Calculations on a single Zn adatom on Rh(111) (unreacted with the surface) with r2SCAN+rVV10 (remark: this method missed its lab check; the slab's magnetism may be an artefact) yield an energy released on adsorbing a free atom from vacuum (positive if exothermic) of 2.10 eV.
With DFT-r2SCAN, we obtain for diffusion of the O self-interstitial along the (120) twin boundary in monoclinic HfO2 (charge state q = -2) (remark: this method missed its lab check; no finite-size charge correction; may depend on the cell's width) an E_m (in-plane, ⊥ [001]) of 1.37 eV and an excess migration barrier over bulk for the easiest direction of 0.07 eV.
With PBEsol on r2SCAN geometries, we obtain for Ta on Nb's site in amorphous Ni60Nb40 (mean over sites) (remark: not checked against measurements; a learned potential made the glass; only 2 sites gave a value) a ΔE_sub, reference: bulk Ta, bulk Nb of -0.08 eV.
With ωB97X-D3(BJ), we obtain for the transition state of the gas-phase ligand exchange Pt(CH3)2(CO)2 + AlH3 → PtH(CH3)(CO)2 + AlH2(CH3) (singlet path) an imaginary-mode wavenumber (magnitude) of 70 cm^-1, a d(Pt–Al) of the additional bond between the reactants of 2.67 Å, a MBO(Pt–Al) for the additional bond between reactants 1 and 2 of 0.26 and a Hirshfeld fragment charge (first reactant) of 0.24 e.
With HISS, we obtain for near-interface C_O plus H in an a-SiO₂/a-InGaZnO₄ stack (1.2 angstroms inside the SiO₂ (amorphous) from interface 1) (remark: one site in one model; a nearby site is lower; a lower state of another sort isn't counted; includes a wider rearrangement of the stack; the passivant doesn't stay bonded at the defect; not checked against measurements) an energy released on binding a free H atom, with the defect in charge state +3 both before and after of 4.11 eV.
Calculations on SiGe (F-43m) with V on 6.25% of the Si sites (1.5×10²¹ cm⁻³) (ordered alloy, periodic array of neutral dopants, at the undoped r2SCAN lattice, no spin-orbit coupling) with DFT-r2SCAN (remark: not checked against measurements) yield a CBM weight on V of 19 % and a CBM exchange splitting ΔE_ex (minority − majority) of 0.021 eV.
With r2SCAN on HSE06 geometries, we obtain for the Se_Si-Ga_Si complex in diamond cubic elemental silicon (space group #227) (charge 0, spin 1/2, about C3v symmetry, nucleus: Si with 4 Si at 2.35 to 2.36 Å, 3.72 Å from the atom with the most spin, mean of 6 alike) (remark: probably depends on the cell's size; the isotropic part lacks core polarization) an isotropic ²⁹Si hyperfine parameter A_iso of -15.5 MHz and an anisotropic part b of the silicon-29 hyperfine interaction (where A∥ = a + 2b) of -0.82 MHz.
With transition-state theory with Eckart tunneling on PW6B95-D3(BJ)//ωB97X-D3(BJ), we obtain for the gas-phase abstraction Mo(PhMe)2 + OH → Mo(cyclo[C(CH2)CHCHCHCHCH])(PhMe) + H2O (remark: not checked against measurements; in ωB97M-V at 300 °C it's limited by collisions, so only an upper bound; overstated, as the saddle lies below the reactants) a decadic logarithm of the reaction rate constant in cm³ per molecule per second at 100 °C in the high-pressure limit of -9.3, a decadic logarithm of the reaction rate constant in cm³ per molecule per second at 200 °C in the high-pressure limit of -9.2, a decadic logarithm of the reaction rate constant in cm³ per molecule per second at 300 °C in the high-pressure limit of -9.2 and a decadic logarithm of the reaction rate constant in cm³ per molecule per second at 400 °C in the high-pressure limit of -9.1.
Calculations on an In atom (bonded to 5 O; to 6 O without the defect; 2.83 Å from the defect) at an O vacancy holding one H (charge +1; as H on metal; the missing O was bonded to 3 In and 1 Ga; nearest metals Ga at 1.9 Å, In at 2.3 Å, In at 2.5 Å, In at 2.8 Å and In at 3.5 Å) in In-Ga-Zn oxide (amorphous, 10:1:1 metal atomic ratio) with DFT-r2SCAN (remark: not checked against measurements; a learned potential made the glass; without the cell's charged background, about 0.2 eV higher per unit of positive charge; with the core hole its sign may differ) yield an In 1s binding energy shift in the initial-state approximation, relative to the In mean in the pristine film of 0.19 eV and an initial-state In 1s core-level shift (CLS) from the same atom's binding energy in the pristine structure of 0.27 eV.
Calculations on the oxidative attack of aqueous ClO⁻ on the Ge–Si bond of the GeH₃–SiH₃ cluster model of SiGe (one-step oxidation, [etchant] = 1 M, 3 extra explicit H2O) with LC-ωPBE-D3(BJ)/SMD//B3LYP-D4 (remark: this method missed its lab check) yield a complexation free energy at 25 °C (reactant complex minus separated reactants) of 31.4 kJ mol⁻¹, a Gibbs energy of the transition state relative to the separated reactants (Ge-O forms, Si-O forms, Ge-Si breaks and O-Cl breaks, 25 °C) of 84.2 kJ/mol and a relative free energy of the product complex (PC) at 25 °C, with the sum of the isolated reactants set to zero of -365.4 kJ mol⁻¹.
Calculations on Ta diffusion by exchange with a vacancy in ScAl (space group #221) (at a Sc lattice site with a paired Sc vacancy, rich limits bounded by the pure elements or by spontaneously forming vacancies, no competing compounds included) with RPBE on r2SCAN geometries (remark: the same calculation in r2SCAN missed its lab check; diffusion in real samples may be far faster) yield a Q with thermal equilibrium vacancies (Sc-rich limit) of 2.48 eV and a Q with thermal equilibrium vacancies (Al-rich limit) of 1.61 eV.
Calculations on N on Si's site near the interface of pseudomorphic Si0.75Ge0.25 on Si(001) (0.3 Å from interface 1 on the Si side) with TASK (remark: one site in one model; the same calculation in HSE06 missed its lab check) yield a 0/-1 CTL relative to the Si₀.₇₅Ge₀.₂₅ VBM of 0.52 eV.
Calculations on a Si dangling bond (backed by two Si and one O) near the interface of HfO2 on Si(001) (0.6 Å into the Si from interface 2, the lower (001) face of Si against HfO2, total charge -1, reaction: Si-H → H in one of that atom's back bonds) with DFT-r2SCAN (remark: one path at one site in one model; a carrier stays in the bands, so the reacting atoms have another charge; only H's modes are counted; the same calculation in HSE06 missed its lab check) yield a ZPE correction to E_a,fwd with ordinary hydrogen (protium) of -0.061 eV, a ΔZPE of the forward barrier for D of -0.043 eV, a change in reverse barrier height due to zero-point energy, H case of -0.041 eV, a ZPE(transition state) − ZPE(final state) for deuterium of -0.029 eV, a reaction ZPE change, products minus reactants, with ¹H of -0.020 eV and a reaction ZPE change, products minus reactants, with D of -0.014 eV.
Calculations on the reaction Ir(C2H4)2(acac)* → Ir(CH3C(O)CC(CH3)O)(C2H4)2* + H* on Ir(211) precovered with 7.7 CO per nm² (1.82 nm² cell, acac: acetylacetonate) with harmonic transition-state theory on r2SCAN+rVV10//rev-vdW-DF2 (remark: the same calculation in rev-vdW-DF2 missed its lab check on clean surfaces' barriers; may be too fast, as any rise to the separated fragments isn't counted) yield a lg(k_fwd/s⁻¹) at 200 °C of 7.9, a lg(k_fwd/s⁻¹) at 300 °C of 8.8, a lg(k_fwd/s⁻¹) at 400 °C of 9.4 and a base-10 logarithm of the reaction probability per incident gas molecule at 300 °C, if not blocked by the layer of 0.0.
Calculations on the reaction O(surface) + 2 HCl(g) → 2 Cl(surface) + H2O(g) on initially bare monoclinic WO3(001), after replacing 3.7 O per nm² by 2 Cl each (1.08 nm² cell) with HSE06//r2SCAN+rVV10 (remark: not checked against measurements) yield a mean ΔE_rxn from zero up to this coverage of -0.21 eV and a coverage-averaged reaction energy, 2.8 nm⁻² → this coverage of -0.50 eV.
Calculations on an O atom (bonded to 1 In and 2 Ga at 1.82 to 2.16 Å) in In-Ga-Zn oxide (amorphous, 1:4:1 metal atomic ratio) (melt-quench model no. 7, without defects) with LAK on r2SCAN geometries (remark: such values missed their lab check; a learned potential made the glass) yield a C_Q (e²qQ/h) of ¹⁷O of 4.53 MHz.